Calculated properties

With BEEF-vdW on rev-vdW-DF2 geometries, we obtain for an ordered monolayer of the phosphonic acid C6H6F9O3P (R-PO(OH)2 → RPO3H* + ½ H2, R = 1H,1H,2H,2H-perfluorohexyl) on bare W(110) surface (remark: this kind of calculation missed its lab check) a grafting density giving the lowest per-molecule energy (of 2.36, 2.83 and 3.54) of 3.54 molecules/nm².
Calculations on the gas-phase reaction Ta(NEt)Et3 → Ta(NEt)HEt2 + C2H4 with r2SCAN-D4//ωB97M-V (remark: not checked against measurements; the saddle lies below the separated products) yield a H_TS − H_reactants at 298 K, single step of 114.0 kJ mol⁻¹.